Calculations on an O vacancy in the near-interface region of crystalline monoclinic ZrO$_2$(001) on amorphous SiO$_2$ (depth 0.5 Å in m-ZrO$_2$ (from interface 2), site coordinated by 1 Si and 2 Zr) with HISS (remark: one site in one model; shallow levels aren't counted; a nearby site is lower; a lower state of another sort isn't counted) yield a stable charge with the Fermi level at the VBM of monoclinic ZrO2 of 2 e and a stable charge with the Fermi level at the CBM of monoclinic ZrO2 of 0.00 e.